formula	case	functional	remark	result
two-atom system of uncharged Na and Rb in free space	lowest electronic state found, the interaction energy over the bare nuclei's repulsion	scalar-relativistic r²SCAN	not checked against measurements	screening function at an interatomic distance of 3 Å -0.000104
an isolated pair of neutral Hf and W atoms	lowest electronic state found, the interaction energy over the bare nuclei's repulsion	scalar-relativistic r²SCAN	not checked against measurements	screening function at an interatomic distance of 0.4 Å 0.0528; screening function at an interatomic distance of 0.45 Å 0.0414; screening function at an interatomic distance of 0.5 Å 0.0323; screening function at an interatomic distance of 0.6 Å 0.0197; screening function at an interatomic distance of 0.7 Å 0.0123; screening function at an interatomic distance of 0.8 Å 0.00787
two-atom system of uncharged W and Ir in free space	lowest electronic state found, the interaction energy over the bare nuclei's repulsion	scalar-relativistic r²SCAN	not checked against measurements	screening function at an interatomic distance of 1 Å 0.00348
two-atom system of uncharged Cr and Ni in free space	lowest electronic state found, the interaction energy over the bare nuclei's repulsion	scalar-relativistic r²SCAN	not checked against measurements	screening function at an interatomic distance of 0.25 Å 0.190; screening function at an interatomic distance of 0.3 Å 0.147; screening function at an interatomic distance of 0.35 Å 0.116; screening function at an interatomic distance of 0.4 Å 0.0943; screening function at an interatomic distance of 0.45 Å 0.0747; screening function at an interatomic distance of 0.5 Å 0.0578
two-atom system of uncharged B and Mg in free space	lowest electronic state found, the interaction energy over the bare nuclei's repulsion	scalar-relativistic r²SCAN	not checked against measurements	screening function at an interatomic distance of 0.7 Å 0.0563; screening function at an interatomic distance of 0.8 Å 0.0421; screening function at an interatomic distance of 0.9 Å 0.0327; screening function at an interatomic distance of 1 Å 0.0261; screening function at an interatomic distance of 1.1 Å 0.0208; screening function at an interatomic distance of 1.2 Å 0.0163
two-atom system of uncharged Co and Te in free space	lowest electronic state found, the interaction energy over the bare nuclei's repulsion	scalar-relativistic r²SCAN	not checked against measurements	screening function at an interatomic distance of 0.7 Å 0.0227; screening function at an interatomic distance of 0.8 Å 0.0159; screening function at an interatomic distance of 0.9 Å 0.0113
an isolated pair of neutral C and Tc atoms	lowest electronic state found, the interaction energy over the bare nuclei's repulsion	scalar-relativistic r²SCAN	not checked against measurements; r2SCAN's free Tc atom has a configuration that isn't the lowest in CCSD(T)	screening function at an interatomic distance of 1.3 Å -0.000397; screening function at an interatomic distance of 1.4 Å -0.00154
two-atom system of uncharged Sn and Au in free space	lowest electronic state found, the interaction energy over the bare nuclei's repulsion	scalar-relativistic r²SCAN	not checked against measurements	screening function at an interatomic distance of 0.9 Å 0.00807; screening function at an interatomic distance of 1 Å 0.00570; screening function at an interatomic distance of 1.1 Å 0.00405; screening function at an interatomic distance of 1.2 Å 0.00288; screening function at an interatomic distance of 1.3 Å 0.00200; screening function at an interatomic distance of 1.4 Å 0.00138
two-atom system of uncharged Cl and I in free space	lowest electronic state found, the interaction energy over the bare nuclei's repulsion	scalar-relativistic r²SCAN	not checked against measurements	screening function at an interatomic distance of 0.6 Å 0.0444; screening function at an interatomic distance of 0.7 Å 0.0311; screening function at an interatomic distance of 0.8 Å 0.0224; screening function at an interatomic distance of 0.9 Å 0.0168; screening function at an interatomic distance of 1 Å 0.0126; screening function at an interatomic distance of 1.1 Å 0.00948
two-atom system of uncharged Cr and Pb in free space	lowest electronic state found, the interaction energy over the bare nuclei's repulsion	scalar-relativistic r²SCAN	not checked against measurements	screening function at an interatomic distance of 0.3 Å 0.115; screening function at an interatomic distance of 0.35 Å 0.0891; screening function at an interatomic distance of 0.4 Å 0.0695; screening function at an interatomic distance of 0.45 Å 0.0553; screening function at an interatomic distance of 0.5 Å 0.0447; screening function at an interatomic distance of 0.6 Å 0.0294
two-atom system of uncharged Br and Zr in free space	lowest electronic state found, the interaction energy over the bare nuclei's repulsion	scalar-relativistic r²SCAN	not checked against measurements; r2SCAN's free Zr atom has a configuration that isn't the lowest in CCSD(T)	screening function at an interatomic distance of 1 Å 0.00896; screening function at an interatomic distance of 1.1 Å 0.00659; screening function at an interatomic distance of 1.2 Å 0.00481; screening function at an interatomic distance of 1.3 Å 0.00346; screening function at an interatomic distance of 1.4 Å 0.00243; screening function at an interatomic distance of 1.5 Å 0.00165
two-atom system of uncharged Ni and Kr in free space	lowest electronic state found, the interaction energy over the bare nuclei's repulsion	scalar-relativistic r²SCAN	not checked against measurements	screening function at an interatomic distance of 0.25 Å 0.177; screening function at an interatomic distance of 0.3 Å 0.140; screening function at an interatomic distance of 0.35 Å 0.108; screening function at an interatomic distance of 0.4 Å 0.0851; screening function at an interatomic distance of 0.45 Å 0.0686; screening function at an interatomic distance of 0.5 Å 0.0558
two-atom system of uncharged In and Sn in free space	lowest electronic state found, the interaction energy over the bare nuclei's repulsion	scalar-relativistic r²SCAN	not checked against measurements	screening function at an interatomic distance of 1.4 Å 0.00192; screening function at an interatomic distance of 1.5 Å 0.00134; screening function at an interatomic distance of 1.6 Å 0.000924; screening function at an interatomic distance of 1.8 Å 0.000416; screening function at an interatomic distance of 2 Å 0.000149; screening function at an interatomic distance of 2.2 Å -1.83e-06
an isolated pair of neutral Ta and Ir atoms	lowest electronic state found, the interaction energy over the bare nuclei's repulsion	scalar-relativistic r²SCAN	not checked against measurements	screening function at an interatomic distance of 0.45 Å 0.0413; screening function at an interatomic distance of 0.5 Å 0.0322; screening function at an interatomic distance of 0.6 Å 0.0195; screening function at an interatomic distance of 0.7 Å 0.0123; screening function at an interatomic distance of 0.8 Å 0.00797; screening function at an interatomic distance of 0.9 Å 0.00520
two-atom system of uncharged Ba and Pt in free space	lowest electronic state found, the interaction energy over the bare nuclei's repulsion	scalar-relativistic r²SCAN	not checked against measurements; lacks spin-orbit coupling, which matters here	screening function at an interatomic distance of 2 Å -8.53e-05; screening function at an interatomic distance of 2.2 Å -0.000165
two-atom system of uncharged F and K in free space	lowest electronic state found, the interaction energy over the bare nuclei's repulsion	scalar-relativistic r²SCAN	not checked against measurements	screening function at an interatomic distance of 1.5 Å 0.000160; screening function at an interatomic distance of 1.6 Å -0.00119; screening function at an interatomic distance of 1.8 Å -0.00303
two-atom system of uncharged Mg and Mn in free space	lowest electronic state found, the interaction energy over the bare nuclei's repulsion	scalar-relativistic r²SCAN	not checked against measurements	screening function at an interatomic distance of 0.15 Å 0.358; screening function at an interatomic distance of 0.2 Å 0.272; screening function at an interatomic distance of 0.25 Å 0.215; screening function at an interatomic distance of 0.3 Å 0.175; screening function at an interatomic distance of 0.35 Å 0.139; screening function at an interatomic distance of 0.4 Å 0.110
an isolated pair of neutral Be and Ca atoms	lowest electronic state found, the interaction energy over the bare nuclei's repulsion	scalar-relativistic r²SCAN	not checked against measurements	screening function at an interatomic distance of 0.7 Å 0.0610; screening function at an interatomic distance of 0.8 Å 0.0454; screening function at an interatomic distance of 0.9 Å 0.0329; screening function at an interatomic distance of 1 Å 0.0238; screening function at an interatomic distance of 1.1 Å 0.0174; screening function at an interatomic distance of 1.2 Å 0.0131
two-atom system of uncharged F and Pt in free space	lowest electronic state found, the interaction energy over the bare nuclei's repulsion	scalar-relativistic r²SCAN	not checked against measurements	screening function at an interatomic distance of 0.6 Å 0.0336; screening function at an interatomic distance of 0.7 Å 0.0220
two-atom system of uncharged Sc and Xe in free space	lowest electronic state found, the interaction energy over the bare nuclei's repulsion	scalar-relativistic r²SCAN	not checked against measurements	screening function at an interatomic distance of 0.6 Å 0.0394; screening function at an interatomic distance of 0.7 Å 0.0275; screening function at an interatomic distance of 0.8 Å 0.0202; screening function at an interatomic distance of 0.9 Å 0.0153; screening function at an interatomic distance of 1 Å 0.0117; screening function at an interatomic distance of 1.1 Å 0.00881
two-atom system of uncharged P and Sc in free space	lowest electronic state found, the interaction energy over the bare nuclei's repulsion	scalar-relativistic r²SCAN	not checked against measurements	screening function at an interatomic distance of 0.45 Å 0.0955; screening function at an interatomic distance of 0.5 Å 0.0793; screening function at an interatomic distance of 0.6 Å 0.0575; screening function at an interatomic distance of 0.7 Å 0.0439; screening function at an interatomic distance of 0.8 Å 0.0331; screening function at an interatomic distance of 0.9 Å 0.0237
two-atom system of uncharged Ru and Tl in free space	lowest electronic state found, the interaction energy over the bare nuclei's repulsion	scalar-relativistic r²SCAN	not checked against measurements	screening function at an interatomic distance of 0.4 Å 0.0626; screening function at an interatomic distance of 0.45 Å 0.0491; screening function at an interatomic distance of 0.5 Å 0.0391; screening function at an interatomic distance of 0.6 Å 0.0259; screening function at an interatomic distance of 0.7 Å 0.0175; screening function at an interatomic distance of 0.8 Å 0.0118
two-atom system of uncharged Mg and Pd in free space	lowest electronic state found, the interaction energy over the bare nuclei's repulsion	scalar-relativistic r²SCAN	not checked against measurements	screening function at an interatomic distance of 0.5 Å 0.0669; screening function at an interatomic distance of 0.6 Å 0.0455; screening function at an interatomic distance of 0.7 Å 0.0319; screening function at an interatomic distance of 0.8 Å 0.0229; screening function at an interatomic distance of 0.9 Å 0.0165; screening function at an interatomic distance of 1 Å 0.0117
two-atom system of uncharged Cd and Hg in free space	lowest electronic state found, the interaction energy over the bare nuclei's repulsion	scalar-relativistic r²SCAN	not checked against measurements	screening function at an interatomic distance of 1.5 Å 0.00111; screening function at an interatomic distance of 1.6 Å 0.000782; screening function at an interatomic distance of 1.8 Å 0.000382; screening function at an interatomic distance of 2 Å 0.000182; screening function at an interatomic distance of 2.2 Å 8.42e-05; screening function at an interatomic distance of 2.4 Å 3.61e-05
two-atom system of uncharged Ge and Pd in free space	lowest electronic state found, the interaction energy over the bare nuclei's repulsion	scalar-relativistic r²SCAN	not checked against measurements	screening function at an interatomic distance of 0.7 Å 0.0222; screening function at an interatomic distance of 0.8 Å 0.0155; screening function at an interatomic distance of 0.9 Å 0.0110; screening function at an interatomic distance of 1 Å 0.00766; screening function at an interatomic distance of 1.1 Å 0.00521; screening function at an interatomic distance of 1.2 Å 0.00345
two-atom system of uncharged F and Cu in free space	lowest electronic state found, the interaction energy over the bare nuclei's repulsion	scalar-relativistic r²SCAN	not checked against measurements	screening function at an interatomic distance of 1 Å 0.00776; screening function at an interatomic distance of 1.1 Å 0.00428; screening function at an interatomic distance of 1.2 Å 0.00190; screening function at an interatomic distance of 1.3 Å 0.000306; screening function at an interatomic distance of 1.4 Å -0.000721; screening function at an interatomic distance of 1.5 Å -0.00136
two-atom system of uncharged Sc and Hf in free space	lowest electronic state found, the interaction energy over the bare nuclei's repulsion	scalar-relativistic r²SCAN	not checked against measurements	screening function at an interatomic distance of 0.3 Å 0.118; screening function at an interatomic distance of 0.35 Å 0.0917; screening function at an interatomic distance of 0.4 Å 0.0717; screening function at an interatomic distance of 0.45 Å 0.0562; screening function at an interatomic distance of 0.5 Å 0.0445; screening function at an interatomic distance of 0.6 Å 0.0291
two-atom system of uncharged C and Ar in free space	lowest electronic state found, the interaction energy over the bare nuclei's repulsion	scalar-relativistic r²SCAN	not checked against measurements	screening function at an interatomic distance of 1.4 Å 0.00351; screening function at an interatomic distance of 1.5 Å 0.00244; screening function at an interatomic distance of 1.6 Å 0.00169; screening function at an interatomic distance of 1.8 Å 0.000765; screening function at an interatomic distance of 2 Å 0.000268; screening function at an interatomic distance of 2.2 Å 2.5e-05
isolated neutral Ar–Ar diatomic system	lowest electronic state found, the interaction energy over the bare nuclei's repulsion	scalar-relativistic r²SCAN	this method missed its lab check on noble gases' repulsion below 80 eV	screening function at an interatomic distance of 1.6 Å 0.00531; screening function at an interatomic distance of 1.8 Å 0.00327; screening function at an interatomic distance of 2 Å 0.00192; screening function at an interatomic distance of 2.2 Å 0.00107; screening function at an interatomic distance of 2.4 Å 0.000577; screening function at an interatomic distance of 2.6 Å 0.000297
two-atom system of uncharged Ge and Tc in free space	lowest electronic state found, the interaction energy over the bare nuclei's repulsion	scalar-relativistic r²SCAN	not checked against measurements; r2SCAN's free Tc atom has a configuration that isn't the lowest in CCSD(T)	screening function at an interatomic distance of 1 Å 0.00758; screening function at an interatomic distance of 1.1 Å 0.00532; screening function at an interatomic distance of 1.2 Å 0.00370; screening function at an interatomic distance of 1.3 Å 0.00254; screening function at an interatomic distance of 1.4 Å 0.00166; screening function at an interatomic distance of 1.5 Å 0.00104
two-atom system of uncharged Cl and Pd in free space	lowest electronic state found, the interaction energy over the bare nuclei's repulsion	scalar-relativistic r²SCAN	not checked against measurements	screening function at an interatomic distance of 1.2 Å 0.00432; screening function at an interatomic distance of 1.3 Å 0.00287; screening function at an interatomic distance of 1.4 Å 0.00182; screening function at an interatomic distance of 1.5 Å 0.00106; screening function at an interatomic distance of 1.6 Å 0.000515; screening function at an interatomic distance of 1.8 Å -0.000152
two-atom system of uncharged Ar and Hg in free space	lowest electronic state found, the interaction energy over the bare nuclei's repulsion	scalar-relativistic r²SCAN	not checked against measurements	screening function at an interatomic distance of 2.2 Å 0.000249; screening function at an interatomic distance of 2.4 Å 0.000143; screening function at an interatomic distance of 2.6 Å 8.06e-05; screening function at an interatomic distance of 2.8 Å 4.33e-05; screening function at an interatomic distance of 3 Å 2.16e-05; screening function at an interatomic distance of 3.25 Å 7.37e-06